Computed values

Compound; Space group; Functional; Largest local spin moment inside an integration sphere [μB]
SrNi2(PO4)2; R-3; r²SCAN+U; 1.72